oxygen vacancy with incorporated nitrogen near the interface between amorphous Al2O3 and the amorphous InGa3Zn2O8 beneath it, within non-crystalline InGa3Zn2O8, 2.6 Å from interface no. 1 by HSE06 (remark: one site in one model; the glass itself may hold the carrier; this method missed its lab check) -> ε(+1/-1) − E_VBM, a-InGa3Zn2O8 2.43 eV
near-interfacial H_i defect in an a-HfO2/a-InGa3Zn2O8 stack, on the a-HfO2 side, 3.8 Å from interface 2, bonds: 1 O at charge +1, 3 Hf at charge -1 by r²SCAN (remark: one site in one model; a metastable level in HSE06; includes a wider rearrangement of the stack; the same calculation in HSE06 missed its lab check) -> ε(0/-1) − E_VBM, a-InGa3Zn2O8 1.10 eV